First-principles data

HSE06 run on monoclinic HfO2, Ag at the Hf position (Ag(Hf)), charge -2, spin 1/2, about C1 symmetry, nucleus: Hf with 7 O at 1.97 to 2.25 Å, 3.82 Å from the atom with the most spin (remark: hardly checked against measurements for such a metal; the isotropic part lacks core polarization) finished: principal ¹⁷⁷Hf hyperfine value (smallest in size) = 5.17 MHz, principal ¹⁷⁷Hf hyperfine value (middle in size) = 5.36 MHz, principal ¹⁷⁷Hf hyperfine value (largest in size) = 8.14 MHz
HSE06 run on α-Al2O3 (R-3c), Hf on Al's site next to Mg on Al's site, charge +1, spin 1/2, about C1 symmetry, nucleus: Hf with 6 O at 1.97 to 2.14 Å, part of the defect, 4.34 Å from the atom with the most spin (remark: the isotropic part lacks core polarization) finished: principal ¹⁷⁷Hf hyperfine value (smallest in size) = 0.00 MHz, principal ¹⁷⁷Hf hyperfine value (middle in size) = -0.01 MHz, principal ¹⁷⁷Hf hyperfine value (largest in size) = 0.77 MHz
HSE06 run on monoclinic ZrO2 (P21/c), Hf–Ge defect pair (Hf(Zr)–Ge(Zr)), charge -1, spin 1/2, about C1 symmetry, nucleus: Hf with 7 O at 2.04 to 2.27 Å, part of the defect, 3.06 Å from the atom with the most spin (remark: this charge is never the stable one; the isotropic part lacks core polarization) finished: principal ¹⁷⁷Hf hyperfine value (smallest in size) = 1.77 MHz, principal ¹⁷⁷Hf hyperfine value (middle in size) = 2.15 MHz, principal ¹⁷⁷Hf hyperfine value (largest in size) = 3.15 MHz
HSE06 run on tetragonal HfSiO4 (I41/amd), N–N defect pair (N(O)–N(O)), charge -1, spin 1/2, about C1 symmetry, nucleus: Hf with 7 O at 2.11 to 2.29 Å and 1 N at 2.14 Å, 2.14 Å from the atom with the most spin (remark: this charge is never the stable one; the isotropic part lacks core polarization) finished: principal ¹⁷⁷Hf hyperfine value (smallest in size) = -19.4 MHz, principal ¹⁷⁷Hf hyperfine value (middle in size) = -21.7 MHz, principal ¹⁷⁷Hf hyperfine value (largest in size) = -23.5 MHz